With r²SCAN+D4, we obtain for AlSiTe in R$\bar{3}$m, #166 a formation energy from the elements of -0.30 eV per atom. With r2SCAN meta-GGA, we obtain for the (100) surface of V3Sn in Pm-3n an electron work function of 4.02 eV.